{"formula": "Rb2FBr", "sg": "P4/mbm", "xc": "DFT (PBE)", "remark": "doubtful", "hole conductivity effective mass (directional harmonic mean) [mₑ]": 1.122}